DFT results

Task: estimate the HSE06 ΔSCF on r²SCAN+rVV10 geometries result for a surface Ge atom (bonded to 3 Ge, and to C of the adsorbate; 0.5 Å below the adsorbate-free surface's top heavy atom) beside intact adsorbed Pt(MeCp)Me3 on bare Ge(100), with buckled dimers (p(2×2)) (coverage 0.78 per nm²) (remark: its lab check passed, but had no case like this; partly dissociated, with a bond stretched by over 18%; a 3p hole stands in for the 3d one; at best metastable, as a reacted form is lower).
Answer: Ge 3d5/2 binding energy (referenced to the vacuum level of the adsorbate-free surface, calibrated to one measured line) 33.94 eV and Ge 3d5/2 binding energy shift relative to the substrate peak 0.12 eV

Q: What does HSE06 ΔSCF on r²SCAN+rVV10 geometries give for a surface Ge atom (bonded to 3 Si, and to Ga of the adsorbate; 0.3 Å below the adsorbate-free surface's top heavy atom) beside reacted GaMe3 (split into C2H6Ga (on Ge) and CH3 (on Si)) on clean p(2×2)-reconstructed Si₀.₅Ge₀.₅(100) surface with asymmetric dimers (0.82 nm⁻² coverage) (remark: its lab check passed, but had no case like this; one random arrangement of the alloy; a 3p hole stands in for the 3d one; other products may be lower)?
A: The Ge 3d5/2 binding energy (referenced to the vacuum level of the adsorbate-free surface, calibrated to one measured line) is 33.87 eV and the Ge 3d5/2 binding energy shift relative to the substrate peak is -0.07 eV.